Calculated properties

NiLi2Br5 [Cm, #8] (biaxially strained by -0.8% in the (010) plane) was studied in PET-OMat-S (machine-learned potential), where its elastic strain energy equals 0.183 meV/atom and its average in-plane stress (tensile positive) equals -0.139 GPa.
Within AM05, ordered In0.5Al0.5Sb [Cm, #8] (lattice parameters set to GaAlSb2 values) (remark: doubtful: it relaxed to a cell whose proportions differ from the given one's by over 8%) is found to have a near-Fermi-level density of states (DOS, window half-width ≈ 0.2 eV) of 0.352 states/eV per atom and an avg. Fermi velocity vF of 10.21 10⁵ m/s.